Calculated properties

| formula | symmetry | method | density of states N(E) averaged over approximately E$_{F}$ ± 0.4 eV [states/eV per atom] |
|---|---|---|---|
| rhodium metal (Rh) | - | AM05 | 1.349 |
| Ru$_{3}$Rh | No. 221 | SCAN | 0.936 |